{"compound": "tetragonal Ga5SiTe4", "space_group": "I4/m", "method": "PET-OMat-S (machine-learned potential)", "remark": "without LO-TO splitting", "highest optical phonon frequency at Γ [cm⁻¹]": 351}
{"compound": "Co2Zn2Ni3", "space_group": "R3m", "method": "DFT-PBEsol", "remark": "doubtful", "magnetic moment [μB/atom]": 0.7}
{"compound": "Fe3Ni", "space_group": "P2/m", "system": "+2% uniaxial strain along [100]", "method": "DFT (r2SCAN)", "magnetic moment [μB/atom]": 2.2}
{"compound": "tetragonal Zn2InSb2", "space_group": "I4/mmm", "system": "+1.2% equibiaxial strain in (110)", "method": "DFT-PBEsol", "mean density of states in a window of roughly ±0.2 eV centred on EF [states/eV per atom]": 0.342, "total energy per atom referenced to zero strain [meV/atom]": 0.803, "average in-plane normal stress (+ tensile, − compressive) [GPa]": 0.396}